Compound & Symmetry & Case & Method & Remark & Result \\
\hline
Pt4Ag & R-3m & - & DFT (PBEsol) & - & average DOS within approximately ±0.2 eV of the Fermi level 1.341 states/eV per atom \\
hexagonal hafnium monosulfide & No. 194 & - & rSCAN & - & average DOS within approximately ±0.2 eV of the Fermi level 0.288 states/eV per atom; average Fermi velocity 5.162 10⁵ m/s \\
tetragonal Au5In & No. 123 & - & OFR2 & - & average DOS within approximately ±0.2 eV of the Fermi level 0.344 states/eV per atom \\
tetragonal Pd5Zn2Cu & No. 139 & fixed Pd5Au2Cu cell & HSE06 hybrid DFT & doubtful & average DOS within approximately ±0.2 eV of the Fermi level 0.488 states/eV per atom \\
niobium & - & (001) plane strained biaxially by +1% & DFT-LDA & - & average DOS within approximately ±0.2 eV of the Fermi level 1.518 states/eV per atom; average Fermi velocity 5.608 10⁵ m/s; strain energy 2.643 meV atom⁻¹; ⟨σ_∥⟩ (tension positive) 2.267 GPa \\
trigonal Zn2GaAl2 & No. 164 & - & DFT (PBEsol) & - & average DOS within approximately ±0.2 eV of the Fermi level 0.374 states/eV per atom; direction-averaged ω_p 9.352 eV; ħω_p,ab 8.689 eV; Drude ħω_p (c-axis component) 10.55 eV; ρ × λ (directional average) 7.415 10⁻¹⁶ Ω m²; basal-plane ρλ 8.271 10⁻¹⁶ Ω m² \\
cubic TiAg2Al & No. 225 & - & r2SCAN meta-GGA & - & average DOS within approximately ±0.2 eV of the Fermi level 0.506 states/eV per atom; average Fermi velocity 4.347 10⁵ m/s \\
NiInSn & I4/mmm & - & DFT-LDA & - & average DOS within approximately ±0.2 eV of the Fermi level 0.377 states/eV per atom \\
SrMgGa4 & P-6m2 & - & AM05 & - & average DOS within approximately ±0.2 eV of the Fermi level 0.285 states/eV per atom \\
orthorhombic ordered In0.5Ga0.5Sb & No. 25 & - & HSE06 hybrid DFT & - & average DOS within approximately ±0.2 eV of the Fermi level 0.303 states/eV per atom; average Fermi velocity 13.92 10⁵ m/s \\
TaRh2 & P63/mmc & - & WC & - & average DOS within approximately ±0.2 eV of the Fermi level 0.877 states/eV per atom \\
monoclinic MgSc2HfN4 & No. 10 & +3% [100] uniaxial strain, lateral dimensions fixed & optB88-vdW & - & average DOS within approximately ±0.2 eV of the Fermi level 0.031 states/eV per atom \\